With r2SCAN+rVV10, we obtain for TaCoSi (Pnma, no. 62) a magnetic moment of 0.00 μB/atom.